MoSnO4 [I41md] | GGA-PBEsol | power reflection coefficient at 589 nm: 15.49 % | real part of the complex refractive index at 589 nm: 2.264 | extinction coefficient k at 589 nm: 0.247 | real part of the complex refractive index at 193 nm: 2.168 | extinction coefficient k at 193 nm: 1.112
SnGaHf4 [Pbcm], superlattice with 2/2 periodicity | GGA-PBEsol | power reflection coefficient at 589 nm: 43.51 % | real part of the complex refractive index at 589 nm: 3.374 | extinction coefficient k at 589 nm: 2.181 | real part of the complex refractive index at 193 nm: 2.075 | extinction coefficient k at 193 nm: 2.710
yttrium diselenide (YSe2) [Immm] | DFT-LDA (remark: doubtful) | power reflection coefficient at 589 nm: 22.51 % | real part of the complex refractive index at 589 nm: 2.685 | extinction coefficient k at 589 nm: 0.529
Co2Fe4SiGe [P-4m2], superlattice with 1/1 periodicity | OFR2 | power reflection coefficient at 589 nm: 63.46 % | real part of the complex refractive index at 589 nm: 3.254 | extinction coefficient k at 589 nm: 4.186 | real part of the complex refractive index at 193 nm: 1.995 | extinction coefficient k at 193 nm: 2.001
BaSiGe [P2/m], superlattice with 1/1 periodicity | GGA-PBEsol | power reflection coefficient at 589 nm: 47.12 % | extinction coefficient k at 589 nm: 2.483 | real part of the complex refractive index at 193 nm: 0.722 | extinction coefficient k at 193 nm: 2.122
Pd2Ni2Si [Cmm2], superlattice with 2/2 periodicity | GGA-PBEsol | power reflection coefficient at 589 nm: 56.21 % | real part of the complex refractive index at 589 nm: 2.547 | extinction coefficient k at 589 nm: 3.269 | real part of the complex refractive index at 193 nm: 1.281 | extinction coefficient k at 193 nm: 1.729
tetragonal barium titanate [P4mm] | HSE | power reflection coefficient at 589 nm: 14.38 % | real part of the complex refractive index at 589 nm: 2.222 | extinction coefficient k at 589 nm: 0.000 | real part of the complex refractive index at 193 nm: 1.867 | extinction coefficient k at 193 nm: 1.573; vs experimental value: refractive index 2.4 (perovskite)
SnIr2Ge [P-6m2], superlattice with 1/1 periodicity | GGA-PBEsol | power reflection coefficient at 589 nm: 62.20 % | real part of the complex refractive index at 589 nm: 2.023 | extinction coefficient k at 589 nm: 3.502 | real part of the complex refractive index at 193 nm: 1.707 | extinction coefficient k at 193 nm: 2.652
Ag2Pd2Rh2ZrHf [Pmmm], superlattice with 1/1 periodicity | GGA-PBEsol | power reflection coefficient at 589 nm: 60.95 % | real part of the complex refractive index at 589 nm: 5.810 | extinction coefficient k at 589 nm: 3.624 | real part of the complex refractive index at 193 nm: 1.220 | extinction coefficient k at 193 nm: 2.012
PtPdZrGe2 [I-4m2] | TPSS | power reflection coefficient at 589 nm: 51.08 % | real part of the complex refractive index at 589 nm: 3.008 | extinction coefficient k at 589 nm: 2.921 | real part of the complex refractive index at 193 nm: 1.908 | extinction coefficient k at 193 nm: 2.189
Zr2InGa [Cmmm] | OFR2 | power reflection coefficient at 589 nm: 48.10 % | real part of the complex refractive index at 589 nm: 3.142 | extinction coefficient k at 589 nm: 2.657 | real part of the complex refractive index at 193 nm: 1.355 | extinction coefficient k at 193 nm: 2.796
RuFeSi4 [Pmma], superlattice with 2/2 periodicity | r²SCAN | power reflection coefficient at 589 nm: 41.42 % | real part of the complex refractive index at 589 nm: 3.951 | extinction coefficient k at 589 nm: 1.570 | real part of the complex refractive index at 193 nm: 2.763 | extinction coefficient k at 193 nm: 2.827
Ni2PdPtSi2 [P4mm], 1 + 1 superlattice | mBEEF | power reflection coefficient at 589 nm: 51.10 % | real part of the complex refractive index at 589 nm: 3.167 | extinction coefficient k at 589 nm: 2.923 | real part of the complex refractive index at 193 nm: 1.920 | extinction coefficient k at 193 nm: 1.911
Tl2Zn4NbTa [P4/mmm], superlattice with 1/1 periodicity | GGA-PBEsol (remark: doubtful: the k-mesh, or the interpolation on it, may be too coarse) | power reflection coefficient at 589 nm: 52.38 % | real part of the complex refractive index at 589 nm: 4.204 | extinction coefficient k at 589 nm: 2.869
MoCrAs4 [P-3m1], superlattice with 2/2 periodicity | TASK | power reflection coefficient at 589 nm: 45.44 % | real part of the complex refractive index at 589 nm: 4.493 | extinction coefficient k at 589 nm: 1.664 | real part of the complex refractive index at 193 nm: 1.397 | extinction coefficient k at 193 nm: 2.684
ZnHg3S2Te2 [P3m1] | TASK | power reflection coefficient at 589 nm: 24.93 % | real part of the complex refractive index at 589 nm: 2.938 | extinction coefficient k at 589 nm: 0.382 | real part of the complex refractive index at 193 nm: 2.160 | extinction coefficient k at 193 nm: 1.101
Co2FeMnGe2 [Pmc21], superlattice with 1/1 periodicity | GGA-PBEsol | power reflection coefficient at 589 nm: 57.50 % | real part of the complex refractive index at 589 nm: 2.981 | real part of the complex refractive index at 193 nm: 1.900 | extinction coefficient k at 193 nm: 2.298
Hg3ZnSeSTe2 [P3m1], 1 + 1 superlattice | r²SCAN | power reflection coefficient at 589 nm: 29.20 % | real part of the complex refractive index at 589 nm: 3.224 | extinction coefficient k at 589 nm: 0.611 | real part of the complex refractive index at 193 nm: 1.811 | extinction coefficient k at 193 nm: 2.021
VZn2Se4 [I-4] | optPBE-vdW | power reflection coefficient at 589 nm: 35.16 % | real part of the complex refractive index at 589 nm: 3.714 | extinction coefficient k at 589 nm: 0.830 | real part of the complex refractive index at 193 nm: 2.006 | extinction coefficient k at 193 nm: 1.610
zinc metasilicate (ZnSiO3) [R3c] | HSE06+BSE | power reflection coefficient at 589 nm: 9.706 % | real part of the complex refractive index at 589 nm: 1.905; vs experimental value: ZnSiO3 (amorphous): refractive index 1.65 (at 589 nm)
PtPdZrSi2 [I-4m2] | r²SCAN | power reflection coefficient at 589 nm: 50.90 % | real part of the complex refractive index at 589 nm: 2.992 | extinction coefficient k at 589 nm: 2.905 | real part of the complex refractive index at 193 nm: 1.923 | extinction coefficient k at 193 nm: 2.109
Ga4N2PAs [Amm2] | PBEsol+D3(BJ) | power reflection coefficient at 589 nm: 29.14 % | real part of the complex refractive index at 589 nm: 3.278 | extinction coefficient k at 589 nm: 0.450 | real part of the complex refractive index at 193 nm: 2.089 | extinction coefficient k at 193 nm: 2.587
IrNiGe2 [Pmc21], superlattice with 1/1 periodicity | GGA-PBEsol | power reflection coefficient at 589 nm: 48.97 % | real part of the complex refractive index at 589 nm: 3.407 | extinction coefficient k at 589 nm: 2.699 | real part of the complex refractive index at 193 nm: 1.670 | extinction coefficient k at 193 nm: 2.516
Ag2Ca [P6/mmm] | AM05 | power reflection coefficient at 589 nm: 66.53 % | real part of the complex refractive index at 589 nm: 1.746 | extinction coefficient k at 589 nm: 3.651 | real part of the complex refractive index at 193 nm: 0.935 | extinction coefficient k at 193 nm: 1.395